Task: estimate the PBEsol (partly with r2SCAN force constants) + T-matrix and Boltzmann transport result for Cu on C's site in 3C-SiC [F-43m] (neutral, 3 unpaired electrons, 1e20 defects/cm³) (remark: the same calculation in r2SCAN missed its lab check; leaves out scattering by the defect's spin or reorientation; from a small supercell, whose images affect the defect strongly).
Answer: avg. phonon-defect relaxation rate 1/τ_def (f = 2 THz) 0.98 ns⁻¹, avg. phonon-defect relaxation rate 1/τ_def (f = 3 THz) 24 ns⁻¹, avg. phonon-defect relaxation rate 1/τ_def (f = 4 THz) 430 ns⁻¹, avg. phonon-defect relaxation rate 1/τ_def (f = 6 THz) 60 ns⁻¹, avg. phonon-defect relaxation rate 1/τ_def (f = 8 THz) 130 ns⁻¹ and avg. phonon-defect relaxation rate 1/τ_def (f = 12 THz) 130 ns⁻¹

Q: What does HSE06 (partly with r2SCAN force constants) + T-matrix and Boltzmann transport give for an interstitial Co atom in silicon (charge state +1, 2 unpaired electrons, free-carrier scattering neglected, defect concentration 1 × 10²⁰ cm⁻³) (remark: the same calculation in r2SCAN missed its lab check on dopants that give free carriers; leaves out scattering by the defect's spin or reorientation)?
A: The avg. phonon-defect relaxation rate 1/τ_def (f = 1 THz) is 0.13 ns⁻¹, the avg. phonon-defect relaxation rate 1/τ_def (f = 1.5 THz) is 0.84 ns⁻¹, the avg. phonon-defect relaxation rate 1/τ_def (f = 2 THz) is 3.8 ns⁻¹, the avg. phonon-defect relaxation rate 1/τ_def (f = 3 THz) is 62 ns⁻¹, the avg. phonon-defect relaxation rate 1/τ_def (f = 4 THz) is 97 ns⁻¹ and the avg. phonon-defect relaxation rate 1/τ_def (f = 6 THz) is 65 ns⁻¹.

Task: estimate the r2SCAN + T-matrix and Boltzmann transport result for As on In's site in ZnInGaO4 [R3m] (ordered model, neutral, 1e20 defects/cm³) (remark: this method missed its lab check; the real, disordered material conducts heat much less well).
Answer: avg. phonon-defect relaxation rate 1/τ_def (f = 0.5 THz) 0.015 ns⁻¹